| Compound | Space group | Case | Method | Remark | Result |
|---|---|---|---|---|---|
| HfTi2Mn8Zn | P3m1 | W replacing Mn (W_Mn) (next to 3 Hf, 6 Mn and 3 Ti), 12.5% W substitution | DFT (LDA) | - | DOS within ~0.4 eV of EF 1.142 states/eV per atom |
| HfTiPt2Se8 | P2/m | neutral missing Pt atom (v_Pt) (site 1 of 2), supercell of 24 atoms | vdW-DF-cx | - | DOS within ~0.4 eV of EF 0.395 states/eV per atom |
| TiNb2 | I4/mmm | Ta substituting for Ti, 1 in 9 | r2SCAN+SOC | - | DOS within ~0.4 eV of EF 1.510 states/eV per atom |
| Ga2NAs | R3m | C replacing N (C_N), on 1 of 7 sublattice sites | optB88-vdW | doubtful | DOS within ~0.4 eV of EF 0.129 states/eV per atom |
| Zr2Pd2Ag2InAl | P-4m2 | neutral missing Al atom (v_Al), supercell of 32 atoms | DFT (PBEsol) | - | DOS within ~0.4 eV of EF 0.476 states/eV per atom |
| CaLa2Pt2 | P4/mbm | neutral missing Pt atom (v_Pt), supercell of 30 atoms | HISS | - | DOS within ~0.4 eV of EF 0.678 states/eV per atom |
| Ti4TaC4 | I4/m | neutral missing Ta atom (v_Ta), supercell of 36 atoms | DFT (PBEsol) | - | DOS within ~0.4 eV of EF 0.371 states/eV per atom |
| Ta3NbNi8Cu4 | Fmm2 | - | DFT (PBEsol) | - | DOS within ~0.4 eV of EF 0.585 states/eV per atom; enthalpy of mixing ΔH_mix from the Pmmn end members NbNi2Cu and TaNi2Cu 0.023 meV per atom |
| Ba2Nb5O9 | P4/mmm | - | TASK | - | DOS within ~0.4 eV of EF 0.150 states/eV per atom |
| Y2NiGe3 | P6/mmm | - | SOGGA | - | DOS within ~0.4 eV of EF 0.386 states/eV per atom |
| Fe3Pt2Ni3 | P4mm | Ru replacing Fe (Ru_Fe) (next to 6 Fe, 2 Ni and 4 Pt), on 1 of 12 sublattice sites | DFT (r2SCAN) | - | DOS within ~0.4 eV of EF 0.721 states/eV per atom; spin polarization near the Fermi level -53.87 %; net spin magnetic moment per cell 47.21 μ_B; maximum local spin moment 3.270 μ_B |
| TiSiGe | Pm | - | hybrid DFT (HSE06) | doubtful: the average over energy may be far from the value at the Fermi level itself, and can even change the other way | DOS within ~0.4 eV of EF 0.222 states/eV per atom |